Calculated properties

At the GGA-PBEsol level, Cu5Sn (F-43m, cubic) shows a D(E) averaged from about 0.2 eV below to about 0.2 eV above EF of 0.409 states/eV per atom, a directionally averaged bare plasma frequency of 6.848 eV and an orientationally averaged ρλ figure of merit of 8.769 10⁻¹⁶ Ω m².